{"formula": "Ca3RhIn", "sg": "Fmmm", "xc": "r2SCAN", "volume [Å³ per atom]": 27.0}
{"formula": "LaCo2Zn", "sg": "R3m", "xc": "r2SCAN", "absorption of a small sphere in water (400 to 700 nm) [μm²/μm³]": 15, "absorption of a small sphere in water (700 to 1350 nm) [μm²/μm³]": 5.1}
{"formula": "La2Cu7Zn2Al", "sg": "P2/m", "xc": "r2SCAN", "electrons per atom (filled shells, Zn 3d)": 10, "band centre from the Fermi level (filled shells, Zn 3d) [eV]": -7.42, "electrons per atom (filled shells, Al 3p)": 2.8, "band centre from the Fermi level (filled shells, Al 3p) [eV]": -3.03}
{"formula": "Sr3HgPtO6", "sg": "R-3c", "xc": "r2SCAN", "quadrupole coupling size (O) [MHz]": 6.08, "highest NQR line (O) [MHz]": 1.67}
{"formula": "TbNi10Si2", "sg": "P4/nmm", "xc": "r2SCAN", "absorption of a small sphere in water (400 to 700 nm) [μm²/μm³]": 15, "absorption of a small sphere in water (700 to 1350 nm) [μm²/μm³]": 4.5}
{"formula": "PaPt6In", "sg": "P4/mmm", "xc": "r2SCAN", "reflectance (450 nm) [%]": 59, "reflectance (550 nm) [%]": 57, "reflectance (633 nm) [%]": 57, "reflectance (650 nm) [%]": 57}
{"formula": "GaSF", "sg": "P3m1", "xc": "r2SCAN+rVV10", "volume [Å³ per atom]": 19.1}
{"formula": "La3P2Te", "sg": "P-3m1", "xc": "r2SCAN+rVV10", "states at the Fermi level [per eV per atom]": 0.26}
{"formula": "Ca2CeThAs4", "sg": "P2/m", "xc": "r2SCAN+rVV10", "electron mass (along b) [m_e]": 14, "electron mass (at 2° from [101]) [m_e]": 32}
{"formula": "Rb2NpS3", "sg": "C2/m", "xc": "HSE06", "theoretical band gap [eV]": 2.57}
{"formula": "CsAg3Se2", "sg": "C2/m", "xc": "r2SCAN+rVV10", "electron mass (along b) [m_e]": 0.20, "electron mass (at 27° from [101]) [m_e]": 0.21, "electron mass (at 7° from [10−1]) [m_e]": 0.22}
{"formula": "VCr2Mn", "sg": "F-43m", "xc": "r2SCAN", "energy of formation [eV per atom]": -0.08}
{"formula": "ordered Ba0.8Sr0.2SnO3", "sg": "R-3m", "xc": "r2SCAN", "gap slope with pressure [meV/GPa]": 81.7, "theoretical gap slope with log volume [eV]": -13.1, "hydrostatic bulk modulus [GPa]": 160}
{"formula": "Sr2TiVO6", "sg": "C2/m", "xc": "r2SCAN+U", "electron mass (at 3° from c) [m_e]": 0.64, "electron mass (along b) [m_e]": 0.69, "electron mass (at 3° from the normal to the bc plane) [m_e]": 1.4}
{"formula": "C9H7NS", "sg": "P212121", "xc": "r2SCAN+rVV10 shifted to the HSE06 gap", "refractive index at long wavelengths": 1.91, "electronic permittivity": 3.64, "refractive index at 589 nm": 2.00, "birefringence at long wavelengths": 0.035, "birefringence at 589 nm": 0.084, "Abbe number": 12}
{"formula": "Ti2Co3Zn", "sg": "P4/mmm", "xc": "r2SCAN", "shear modulus [GPa]": 87.5, "Young's modulus [GPa]": 222, "Poisson ratio": 0.27, "density [g/cm³]": 7.36, "hydrostatic bulk modulus [GPa]": 158, "universal anisotropy index": 0.25}